{"compound": "Rb2Ag17", "space_group": "Fmmm", "method": "r2SCAN+rVV10", "magnetic moment [μ_B/atom]": 0.00}
{"compound": "Na6TaSbS8", "space_group": "P-4", "method": "r2SCAN+rVV10", "magnetic moment [μ_B/atom]": 0.00}
{"compound": "CsRh4Al2Si2", "space_group": "P4/mmm", "method": "DFT (r2SCAN)", "magnetic moment [μ_B/atom]": 0.00}
{"compound": "V2Ge2N", "space_group": "P63/mmc", "method": "DFT (r2SCAN)", "magnetic moment [μ_B/atom]": 0.00}
{"compound": "Cs6O3Te2", "space_group": "Pm-3m", "method": "r2SCAN+rVV10", "magnetic moment [μ_B/atom]": 0.00}
{"compound": "(N2O)(CF4)2(PF5)5", "space_group": "Cm", "method": "r2SCAN+rVV10", "magnetic moment [μ_B/atom]": 0.00}
{"compound": "RaAg2SiS4", "space_group": "I-42m", "method": "hybrid DFT (HSE06)", "magnetic moment [μ_B/atom]": 0.00}
{"compound": "CsInSb", "space_group": "C2/m", "method": "r2SCAN+rVV10", "magnetic moment [μ_B/atom]": 0.00}
{"compound": "HfZr2TiC2N2", "space_group": "Cmmm", "method": "DFT-PBEsol", "magnetic moment [μ_B/atom]": 0.00}
{"compound": "WReCo2P2", "space_group": "Pmn21", "method": "DFT (r2SCAN)", "magnetic moment [μ_B/atom]": 0.18}
{"compound": "MgB", "space_group": "P6_3/mmc", "method": "DFT (r2SCAN)", "magnetic moment [μ_B/atom]": 0.00}
{"compound": "CoNi2OsRhPt4", "space_group": "I4mm", "method": "DFT (r2SCAN)", "remark": "the magnetic order is undecided", "magnetic moment [μ_B/atom]": 0.00}
{"compound": "Ca3Sc2Ge3O12 garnet", "method": "DFT (r2SCAN)", "magnetic moment [μ_B/atom]": 0.00}
{"compound": "Sr2Th3Si3C", "space_group": "P63/mcm", "method": "DFT (r2SCAN)", "magnetic moment [μ_B/atom]": 0.00}
{"compound": "Mn2C", "space_group": "I41/amd", "method": "DFT (r2SCAN)", "magnetic moment [μ_B/atom]": 0.00}
{"compound": "TcPt3", "space_group": "R-3m", "method": "DFT (r2SCAN)", "magnetic moment [μ_B/atom]": 0.00}
{"compound": "Cs3K3Ge4O", "space_group": "P6_3mc", "method": "hybrid DFT (HSE06)", "magnetic moment [μ_B/atom]": 0.00}
{"compound": "LaTiSbO6", "space_group": "P312", "method": "hybrid DFT (HSE06)", "magnetic moment [μ_B/atom]": 0.00}
{"compound": "Ir3PtSn4", "space_group": "P6_3/mmc", "method": "DFT (r2SCAN)", "magnetic moment [μ_B/atom]": 0.00}
{"compound": "LiCoV4O8", "space_group": "R-3m", "method": "DFT (r2SCAN)", "magnetic moment [μ_B/atom]": 0.29}
{"compound": "K7LaRhTa7O24", "space_group": "R3m", "method": "DFT (r2SCAN)", "magnetic moment [μ_B/atom]": 0.00}
{"compound": "TaPd2", "space_group": "Immm", "method": "DFT (LDA)", "magnetic moment [μ_B/atom]": 0.00}
{"compound": "BeB2C2", "space_group": "P-42_1m", "method": "DFT (r2SCAN)", "magnetic moment [μ_B/atom]": 0.00}
{"compound": "Zr15WO9N16", "space_group": "P1", "method": "DFT (r2SCAN)", "magnetic moment [μ_B/atom]": 0.00}